With r²SCAN molecular dynamics, we obtain for the recoil ejection of HfF from the surface of amorphous HfO2 with 6.7 OH per nm², then modified (OH replaced by F: 1.7 per nm²) (kick along the outward normal to the group HfF as a whole, which has 5 Hf-O bonds to the surface and whose Hf lies 3.22 Å below the highest atom, 1.19 nm² cell at 0 K, one trajectory after a recoil of 17.91 eV, the departing fragment being the kicked atoms with any ligands that hung on them, less any that have broken away) (remark: may be off, as the trajectory didn't conserve energy well; a learned potential made the glass) a vertical rise of the escaping fragment at 13.3 fs of 0.54 angstrom, a vertical rise of the escaping fragment at 26.8 fs of 1.05 angstrom, a vertical rise of the escaping fragment at 41.8 fs of 1.54 angstrom, a vertical rise of the escaping fragment at 58.3 fs of 2.01 angstrom, a vertical rise of the escaping fragment at 77.8 fs of 2.51 angstrom and a vertical rise of the escaping fragment at 101.8 fs of 3.00 angstrom.
Calculations on the recoil ejection of SiBr from the surface of β-Si3N4(0001) with 6.0 NH2 and 6.0 NH per nm², then modified (NH2 replaced by Br: 0.7 per nm²) (E<sub>recoil</sub> = 64.16 eV applied to SiBr as a whole along the outward surface normal, 3 Si-N surface bonds, Si 2.30 Å below the topmost atom, 1.50 nm² cell, 0 K, single trajectory, desorbing fragment = kicked atoms and any ligands dragged along, minus those lost) with r²SCAN molecular dynamics yield a vertical rise of the escaping fragment at 5.05 fs of 0.54 angstrom, a vertical rise of the escaping fragment at 10.12 fs of 1.06 angstrom, a vertical rise of the escaping fragment at 15.23 fs of 1.57 angstrom, a vertical rise of the escaping fragment at 20.34 fs of 2.06 angstrom, a vertical rise of the escaping fragment at 25.47 fs of 2.55 angstrom and a vertical rise of the escaping fragment at 30.62 fs of 3.02 angstrom.
With r²SCAN molecular dynamics, we obtain for the recoil ejection of SO from the surface of 1L MoS<sub>2</sub> + 8.6 O nm⁻² (E<sub>recoil</sub> = 3.075 eV applied to SO as a whole along the outward surface normal, 2 S-O surface bonds, S 3.25 Å below the topmost atom, 1.40 nm² cell, 0 K, single trajectory, desorbing fragment = kicked atoms and any ligands dragged along, minus those lost) (remark: may be off, as the trajectory didn't conserve energy well) a vertical rise of the escaping fragment at 15.52 fs of 0.52 angstrom, a vertical rise of the escaping fragment at 33.97 fs of 1.06 angstrom, a vertical rise of the escaping fragment at 53.7 fs of 1.57 angstrom, a vertical rise of the escaping fragment at 74.37 fs of 2.07 angstrom, a vertical rise of the escaping fragment at 95.37 fs of 2.56 angstrom and a vertical rise of the escaping fragment at 119.37 fs of 3.04 angstrom.
With r²SCAN molecular dynamics, we obtain for the recoil ejection of ZnCl from the surface of bare wurtzite ZnO(10-10) after O → 2 Cl substitution at 4.5 nm⁻² (9.182 eV recoil along the outward surface normal applied to ZnCl as a unit, bridging ligands included, 1 Zn-O, 2 Zn-Cl and 1 Cl-Zn surface bonds, Zn 1.23 Å beneath the topmost atom, 1.34 nm² supercell, T = 0 K, single MD trajectory, fragment taken as the kicked atoms with any ligands carried along, less any that detached) (remark: may be off, as the trajectory didn't conserve energy well) a vertical rise of the escaping fragment at 108.59 fs of 3.55 angstrom, a vertical rise of the escaping fragment at 135.1 fs of 4.01 angstrom, a vertical rise of the escaping fragment at 186.58 fs of 4.52 angstrom, a vertical rise of the escaping fragment at 240.42 fs of 5.03 angstrom and a vertical rise of the escaping fragment at 303.41 fs of 5.51 angstrom.